Computed values

formula & symmetry & method & result \\
\hline
C$_{11}$H$_{14}$N$_2$O$_2$ & C2/c, #15 & r2SCAN+rVV10 & elastic tensor component C$_{44}$ 11.9 GPa; elastic tensor component C$_{55}$ 6.1 GPa; elastic tensor component C$_{66}$ 8.8 GPa; elastic tensor component C$_{15}$ -0.7 GPa; elastic tensor component C$_{25}$ -0.8 GPa; elastic tensor component C$_{35}$ -2.0 GPa \\
DyIrF$_7$ & P2$_1$, #4 & DFT (r2SCAN) & site-projected moment m(Ir), neglecting 4f moments 0.50 μB \\